First-principles data

At the DFT-r2SCAN level, Co solute at the CSL-matched Cu(111)‖Ru(0001) interface (most favourable solute site, one atom per 0.72 nm² of interface, 13:12 surface-cell matching, twisted by 16.1°, Ru lattice strained -2.7% and -2.7%) (remark: an idealized interface, with no sites tried inside the Ru) shows a nearest Cu neighbour distance from the Co solute of 2.47 Å, a nearest Ru neighbour distance from the Co solute of 2.62 Å, a Co solute charge from Bader analysis of 0.19 e, an atomic magnetic moment of the Co solute, Hirshfeld partitioning of 1.85 Bohr magnetons and a Voronoi cell volume of the Co solute of 12.0 Å³.
According to DFT-r2SCAN, a Zn atom (bonded to 5 O; to 4 O without the defect; 3.30 Å from the defect) at interstitial H (charge -1; as a hydroxyl; nearest metals Zn at 2.7 Å, In at 2.8 Å, In at 2.8 Å, In at 2.8 Å and Zn at 2.9 Å) in a-In–Ga–Zn–O with cation ratio In:Ga:Zn = 5:1:3 (remark: such values missed their lab check; a learned potential made the glass; it may ionize in a larger cell; metals trap two of the electrons, and in HSE06 such forms are almost never as stable as charge +1; includes a lasting rearrangement of the glass) has an electric quadrupole interaction constant C_Q(⁶⁷Zn) of 17.0 MHz and an electric field gradient asymmetry parameter of 0.30.
According to transition-state theory on r2SCAN+rVV10, the reaction [C5H14NSi]* + GaCl3 → Cl* + [C5H14NSi]GaCl2* at a full inhibitor layer of (dimethylamino)trimethylsilane (bound by SiMe3(NMe2) → SiC5H14N* + ½ H2; 2.0 per nm²) on Mo (110), bare (1.54 nm² supercell, gas pressure 10 Pa) (remark: not checked against measurements; an upper limit; with estimated vibrations) has a lg of the reactive collision probability at the surface at 250 °C of 0.0.
According to rev-vdW-DF2, gaseous Ru(C11H18)(cod) (C11H18 has SMILES C=C(CC(C)=C([CH2-])C)[C-](C)C) (from the crystal with space group P21/c, 4 formula units per primitive cell) has a μ of 1.76 D and an average length of the Ru–C bonds of 2.243 Å.
At the r2SCAN+rVV10 level, MoO2Cl2 adsorbed on a full inhibitor layer of aniline (bound by aniline → C6H6N* + ½ H2; 2.0 per nm²) on Co (0001), bare (1.47 nm² supercell) (remark: the inhibitors move aside, over an unknown barrier) shows a d(O_ads–Co_surf), shortest of 1.92 Å, a d(Mo_ads–Co_surf), shortest of 2.51 Å, a Mo height of the precursor above the pristine layer's top heavy atom of 0.1 Å and a q<sub>Bader</sub> of the adsorbed molecule of -1.65 e.
At the DFT-HSE06 level, interstitial Ar in β-Ga2O3 (C2/m) (remark: the carriers may be the host's own; a lower state may be missing; the guest may have taken a host atom's site; this method missed its lab check) shows a most positive thermodynamically stable charge state of 2 e.
At the ωB97X-D3(BJ) level, gaseous Co(SiCl3)(CO) (name: carbonyl(trichlorosilyl)cobalt) shows a Co–Si distance of 2.357 Å, a Co–C distance of 1.878 Å and a bond angle ∠(C–Co–Si) of 179 °.
According to r2SCAN+rVV10, HfCl4 adsorbed on a full inhibitor layer of aniline (bound by aniline + OH* → C6H6N* + H2O; 3.9 per nm²), less one molecule per cell, on amorphous Ta<sub>2</sub>O<sub>5</sub> surface bearing 4.7 OH groups per nm² (1.27 nm² supercell) (remark: one patch of a glass that a learned potential made; the slab has a lower form) has a d(Hf_ads–O_surf), shortest of 2.27 Å, a Hf height of the precursor above the pristine layer's top heavy atom of -0.7 Å and a q<sub>Bader</sub> of the adsorbed molecule of -0.11 e.
According to r2SCAN on r2SCAN+rVV10 geometries, one H2O molecule in amorphous SiOₓ with x = 1.5 (modelled as Si44O66) (at one cell's lowest site, centred 2.79 Å from the nearest atom of the undisturbed glass, closest contact H to O 2.07 Å) (remark: not checked against measurements; the glass is a bond-switching model) has a solution energy (relative to the free gas, negative if bound) of -0.46 eV.
According to DFT-r2SCAN, O vacancy (V_O) in an MIM stack of amorphous SiO<sub>2</sub> with TaN(001) electrodes, 4.0 more O atoms/nm² (2-fold Si-coordinated site in a-SiO<sub>2</sub>, 3.9 Å from the electrode's outermost plane at interface 1, 8.0×10¹³ cm⁻²) (remark: one site in one model; only its sign was checked against measurements) has a change in electron barrier height, ΔΦ<sub>B</sub>,n (positive = higher EWF) of 0.03 eV.
At the PBEsol on r2SCAN+rVV10 geometries level, a free-standing (-111) film of 6 cation layers cut from monoclinic (P21/c) ZrO2 (bare, doped with 1 Al for Zr and 1 interstitial H per 44 Å² cell, dopants in the outermost cation layer) (remark: not checked against measurements) shows an E<sub>sol</sub> (from α-Al2O3 and H<sub>2</sub>O, releasing m-ZrO<sub>2</sub>) of -0.071 eV per Al and a doping-induced shift of the dopant-side vacuum level relative to the far-side vacuum level of -0.22 eV.
At the ωB97M-V/C-PCM//B3LYP-D4 level, the aqueous cleavage of the Sn-O bond of Sn(OH)3-OZn(OH)(H2O)2 (a cluster model of an oxide of In, Ga, Zn or Sn, such as IGZO or ITO) by HF with H3O⁺ (3 more waters included explicitly, 1 mol dm⁻³ etchant with its components already associated, metal first takes up the new ligand) (remark: this method missed its lab check; the metal has fewer neighbors than in many solids, so may react far more easily than its film; the metal may hold too few waters; ωB97M-V's barriers on metals are below measured ones; forms with a further bridge, which can be much lower, were left out) shows an activation free energy at 25 °C (largest rise from the reactants or any earlier minimum) of 46.2 kJ/mol and a log10 of the reaction rate per bond in 1/s from the Eyring equation at 25 °C with the preassociated etchant complex at 1 M of 4.7.